DFT results

Task: estimate the DFT (PBEsol) result for GeHf$_2$N$_4$ (P2$_1$/m, #11).
Answer: average distance from the Hf site to its 4 nearest neighbors 2.052 Å